DFT results

Calculations on TiGeO4 (space group Cmmm) (under an applied pressure of 15 GPa) with GGA-PBEsol yield a lowest q = 0 optical phonon frequency ν_opt (minus sign if imaginary) of 89.57 cm-1.

With r²SCAN, we obtain for PtNiNb (space group C2/c) a lowest q = 0 optical phonon frequency ν_opt (minus sign if imaginary) of 88.67 cm-1.

With GGA-PBEsol, we obtain for Fe6Ta3ZrHf2 (space group Cmmm) a lowest q = 0 optical phonon frequency ν_opt (minus sign if imaginary) of 88.44 cm-1.

With DFT-LDA, we obtain for PbSc3 (space group Pm-3m) a lowest q = 0 optical phonon frequency ν_opt (minus sign if imaginary) of 132.1 cm-1.

With PET-OMat-S (machine-learned potential), we obtain for Ga3Ba2Si (space group P6/mmm) (biaxially strained by -3% in the (11-20) plane, cell otherwise fixed) a lowest q = 0 optical phonon frequency ν_opt (minus sign if imaginary) of 63.44 cm-1.

Calculations on Rh3Ru (space group I4/mmm) with PET-MAD-S 1.6 (machine-learned potential) yield a lowest q = 0 optical phonon frequency ν_opt (minus sign if imaginary) of 164.2 cm-1.

Calculations on AlZnPdRh (space group P4mm) (under an applied pressure of 3 GPa) with MACE-MPA-0 (machine-learned potential) yield a lowest q = 0 optical phonon frequency ν_opt (minus sign if imaginary) of 114.1 cm-1.

With PET-MAD-S 1.6 (machine-learned potential), we obtain for AuCs2Br (space group Fm-3m) a lowest q = 0 optical phonon frequency ν_opt (minus sign if imaginary) of 46.79 cm-1.

With GGA-PBEsol, we obtain for PbCsO6I (space group P312) (under an applied pressure of 20 GPa) a lowest q = 0 optical phonon frequency ν_opt (minus sign if imaginary) of -92.45 cm-1.

Calculations on Sn4AsSbBr2 (space group P2/m) with GGA-PBEsol yield a lowest q = 0 optical phonon frequency ν_opt (minus sign if imaginary) of 32.63 cm-1.

Calculations on Sn2Pb2S2TeSe (space group Pm) (+1.2% uniaxial strain along [100]) with rVV10 yield a lowest q = 0 optical phonon frequency ν_opt (minus sign if imaginary) of 22.15 cm-1.

With r²SCAN, we obtain for RhPtMnHf (space group F-43m) a lowest q = 0 optical phonon frequency ν_opt (minus sign if imaginary) of 109.4 cm-1.